DFT (r2SCAN) gives trigonal Ga2ZnCu2Mg (space group P-3m1) a formation energy of -0.06 eV per atom. r²SCAN-L gives orthorhombic Ni2W (space group Immm) a formation energy of -0.05 eV per atom.